{"compound": "orthorhombic AlHg2RbTe4", "space_group": "I222", "method": "HSE", "m_e* [mₑ]": 0.24}
{"compound": "rhombohedral carbonyl sulfide (COS)", "space_group": "R3m", "system": "at 2 GPa", "method": "QSGW", "calculated lowest direct bandgap [eV]": 8.958}
{"compound": "monoclinic Zn4IrMn", "space_group": "C2/m", "system": "+1.5% uniaxial strain along [100], other dimensions held", "method": "GGA-PBEsol", "calculated energy gap [eV]": 0.00}
{"compound": "tetragonal Ga4Fe2Sc", "space_group": "I4/mmm", "system": "at 8 GPa", "method": "PET-OMat-S (machine-learned potential)", "volume per atom [A^3/atom]": 13.8}
{"compound": "tetragonal IrMn3", "space_group": "I4/mmm", "system": "-1.2% biaxial strain in the (001) plane", "method": "GGA-PBEsol", "total magnetic moment per atom [μ_B/atom]": 0.29}
{"compound": "Ti2Si5C7", "space_group": "R3m", "system": "-2.25% biaxial strain in the (0001) plane, other dimensions held", "method": "r²SCAN", "m_e* [mₑ]": 0.53}
{"compound": "orthorhombic PdTlCsSe2", "space_group": "Imm2", "method": "SCAN", "calculated lowest direct bandgap [eV]": 0.866}
{"compound": "Zn2SnPbW2O12", "space_group": "P-3", "method": "PET-MAD-S 1.6 (machine-learned potential)", "K_0 [GPa]": 188}
{"compound": "hexagonal Ag6CuSb2", "space_group": "P-62m", "method": "r²SCAN", "calculated density [g/cm3]": 8.949, "mean nearest-neighbor separation [Å]": 2.686, "unit-cell parameter a [Å]": 7.171, "c-axis length [Å]": 3.976, "mean distance between the Ag site and its first-shell neighbors [Å]": 2.999}
{"compound": "orthorhombic Cu4Pd4La3", "space_group": "Immm", "system": "+1.5% uniaxial strain along [100]", "method": "HSE", "calculated energy gap [eV]": 0.00}
{"compound": "monoclinic SnZnAg2S3Te", "space_group": "Cm", "system": "Cm order with 50% unlike pairs", "method": "PET-OMat-S (machine-learned potential)", "volume per atom [A^3/atom]": 25.7}
{"compound": "trigonal GaMnInF6", "space_group": "P312", "method": "GGA-PBEsol", "m_e* [mₑ]": 0.51}
{"compound": "cubic MnZr2S4", "space_group": "Fd-3m", "system": "spins ferromagnetic", "method": "HSE", "calculated energy gap [eV]": 0.00}
{"compound": "monoclinic ZrSnBr6", "space_group": "C2/m", "method": "HSE06+D3", "K_0 [GPa]": 14}
{"compound": "orthorhombic InBa2P2", "space_group": "Cmc2_1", "system": "+1.5% biaxial strain in the (001) plane", "method": "r²SCAN", "E_strained − E_unstrained [meV/atom]": 2.484, "average in-plane stress (tensile positive) [GPa]": 0.834}
{"compound": "tetragonal Pt3Ru", "space_group": "P4/nmm", "system": "at 5 GPa", "method": "r²SCAN", "relative volume change [%]": -1.670}
{"compound": "trigonal Cd5BeTe6", "space_group": "P3m1", "system": "on the lattice of BeZn5Te6", "method": "LAK", "calculated energy gap [eV]": 1.83}
{"compound": "orthorhombic ordered Mg0.25Cd0.25Zn0.5Te", "space_group": "Amm2", "method": "ωB97X", "calculated lowest direct bandgap [eV]": 6.215}
{"compound": "monoclinic Hg6PbMgSe8", "space_group": "Pm", "system": "on the lattice of CdPbHg6Se8", "method": "r²SCAN", "median optical transition energy [eV]": 3.579}
{"compound": "tetragonal Ag2Mg3P2S", "space_group": "P4/mmm", "method": "GGA-PBEsol", "lowest optical phonon frequency at Γ (imaginary shown as negative) [cm-1]": 43.62}
{"compound": "tetragonal VYSe4", "space_group": "I4_1/a", "method": "r²SCANh", "calculated energy gap [eV]": 0.92}
{"compound": "tetragonal Au2Pt9Mn", "space_group": "P4/mmm", "method": "PBEsol+DMFT", "long-time d-shell moment in the paramagnet (maximum over sites) [Bohr magnetons]": 4.015, "maximum short-time (τ = 0) d-shell moment [Bohr magnetons]": 4.118}
{"compound": "tetragonal Cu4CaAs2", "space_group": "P4_2/mnm", "system": "on the lattice of CaCu4P2", "method": "r²SCAN", "electronic density of states near the Fermi level (within about 0.4 eV) [states/eV per atom]": 0.194}
{"compound": "tetragonal ordered AlZrTe0.5Se0.5", "space_group": "P4mm", "method": "OFR2", "E_f [eV/atom]": -0.34}
{"compound": "rhombohedral IrY6O12", "space_group": "R-3", "method": "optPBE-vdW", "total magnetic moment per atom [μ_B/atom]": 0.16}
{"compound": "trigonal TeAsBr", "space_group": "P3m1", "method": "r²SCAN+D3(BJ)", "m_e* [mₑ]": 0.25}
{"compound": "orthorhombic Au6LuY", "space_group": "Pmm2", "system": "+0.75% uniaxial strain along [001]", "method": "GGA-PBEsol", "volume per atom [A^3/atom]": 18.8}
{"compound": "monoclinic Zn4Ir4MgLi3", "space_group": "Cm", "method": "SevenNet-l3i5 (machine-learned potential)", "volume per atom [A^3/atom]": 14.1}
{"compound": "trigonal Ir3MoSi5", "space_group": "P3m1", "method": "r²SCAN", "E_f [eV/atom]": -0.49}
{"compound": "CoPtPd2Si5", "space_group": "P3m1", "system": "-1.5% uniaxial strain along [0001]", "method": "HSEsol+SOC", "volume per atom [A^3/atom]": 14.7}
{"compound": "La2Cu2AlInGa4", "space_group": "Pmm2", "method": "HSE", "electronic density of states near the Fermi level (within about 0.2 eV) [states/eV per atom]": 0.227}
{"compound": "Li2ThAs2", "space_group": "P-3m1", "method": "r²SCAN+SOC", "calculated lowest direct bandgap [eV]": 1.526}